First-principles data

Li₂RhGa [F4̄3m]
functional: optB88-vdW
remark: doubtful
n(193 nm): 1.267

SrAu4In [F-43m], K substituting for Sr, 25% K
functional: BEEF-vdW
n(193 nm): 1.250
k at 193 nm: 1.441

Mg4HfZr3Rh4Ga4 [P-43m]
functional: DFT (PBEsol)
n(193 nm): 1.324
k at 193 nm: 2.044

Ru₅Pt₃Al₈ [Pm3̄m]
functional: DFT (PBEsol)
n(193 nm): 2.486
k at 193 nm: 1.456